DFT results

At the DFT-LDA level, the (10-10) face of ZrCu2Ga [P63/mmc, hexagonal] (10.8 Å slab) shows an average DOS within approximately ±0.2 eV of the Fermi level of 0.490 states/eV per atom.
At the HSEsol level, substitutional Ga on the In site (Ga(In)) (site 1 of 3) in CoIn6 [P4/mmm, tetragonal] (1-in-24 replacement) shows an average DOS within approximately ±0.4 eV of the Fermi level of 0.492 states/eV per atom.
At the DFT (r2SCAN) level, a neutral missing Al atom (v(Al)) in Sc4Cu2GaAl [R-3m, rhombohedral] (32-atom supercell) shows a mean radial shift ⟨Δr⟩ of the defect's first neighbours (negative if inward) of 0.005 Å and a maximum displacement of a host atom from its unrelaxed position of 0.168 Å.
According to r²SCAN+D4, a neutral missing Ga atom (v(Ga)) (site 2 of 7) in Ga7P3AsSb3 [P1, triclinic] (42-atom supercell) (remark: doubtful) has a cell spin magnetic moment of 0.375 μB and a maximum site-projected spin moment of 0.033 μB.
At the DFT-LDA level, substitutional Ta on the W site (Ta(W)) (site 1 of 2) in W2VSnS8 [Cm, monoclinic] (1-in-4 replacement) shows an average DOS within approximately ±0.4 eV of the Fermi level of 0.565 states/eV per atom, a degree of spin polarisation around E_F of -2.36 %, a cell spin magnetic moment of 0.562 μB and a maximum site-projected spin moment of 0.263 μB.
According to PET-OMat-S (machine-learned potential), Ti2TaNi2Al5 [P4/mbm, tetragonal] has a bulk modulus of 134 GPa.
According to hybrid DFT (HSE06), a neutral N vacancy (site 3 of 3) in Nb4WCr3N4 [Amm2] (24-atom cell, from the pure elements) (remark: doubtful: it includes the strain energy of another functional's geometry) has a defect formation energy of 2.83 eV.
Experimentally, bulk InP (cubic, F-43m) has a band gap of 1.34 eV (293 K). At the HISS level, the (001) face of indium phosphide (InP) [P42/mnm, tetragonal] (10.4 Å slab) shows a calculated band-gap energy of 1.72 eV.
According to DFT (r2SCAN), substitutional Mo on the Nb site (Mo(Nb)) (next to 12 Nb, 1 Pd and 1 W) in Nb6WPd [I4/mmm, tetragonal] (1-in-24 replacement) has an average DOS within approximately ±0.4 eV of the Fermi level of 0.808 states/eV per atom.
At the PET-OMat-S (machine-learned potential) level, substitutional Ge on the Si site (Ge(Si)) in LiAlSi [F-43m, cubic] (1-in-16 replacement) shows a substitutional energy of -0.26 eV.
At the DFT (PBEsol) level, MgPb7Se4S4 [Cm] shows a volume of 26.1 Å³ per atom.
At the DFT (PBEsol) level, Hf substituting for Zr in Zr2Ta2WC5 [C2/m] (1 in 6) shows a substitutional energy of -0.09 eV.